Simulation summary

substrate-free Hf₀.₅Zr₀.₅O₂ film 8 cation layers thick, cut parallel to the (100) plane of the tetragonal P42/nmc crystal, indexed on a 3.6 × 3.6 × 5.2 Å cell, Hf and Zr in alternate planes, with 3 × (O replaced by NH) on each face per 37 Å² cell | r2SCAN+rVV10 (remark: not checked against measurements; it may have no barrier to the lower form; only metastable) | mean cation–NH bond distance for 3-fold coordinated NH at the surface: 2.25 Å | Bader group charge averaged over surface NH species with 3-fold cation coordination: -1.22 e | mean cation–NH₂ bond distance for 2-fold coordinated NH₂ at the surface: 2.36 Å | Bader group charge averaged over surface NH₂ species with 2-fold cation coordination: -0.66 e | mean cation–O bond length for 3-coordinate O at the surface: 2.14 Å | mean net Bader charge of surface O coordinated to 3 metal atoms: -1.34 e